Simulation summary

baddeleyite-type HfO2, Ta_Hf–Sn_Hf complex, net magnetization 0 μB (q = -1), 1 μB (q = -2), metastable geometry for q = -1 by HISS (remark: such values missed their lab check) → relaxation energy in charge state -1, from the equilibrium geometry of charge state -2 0.97 eV, S (q = -1, from the q = -2 geometry) 18, effective phonon energy ħΩ in charge state -1, along the -1/-2 configuration coordinate 47 meV, relaxation energy in charge state -2, from the equilibrium geometry of charge state -1 0.96 eV, S (q = -2, from the q = -1 geometry) 18, effective phonon energy ħΩ in charge state -2, along the -1/-2 configuration coordinate 45 meV